Calculated properties

CALGO (CaGdAlO4) in I4mm, No. 107 by DFT-r2SCAN → formation energy relative to the convex hull 5 meV atom⁻¹, atomization energy per atom 6.48 eV/atom, crystal density 6.02 g/cm³
Pd2LaGeSi in I4mm, No. 107 by DFT-r2SCAN (remark: metallic, and in good metals electrons carry most of the heat) → B/G 2.35, longitudinal acoustic velocity 4.87 km/s, transverse acoustic velocity 2.54 km/s, Debye-averaged speed of sound 2.84 km/s, TD 317 K, minimum lattice thermal conductivity κ_min 0.78 W/(m K)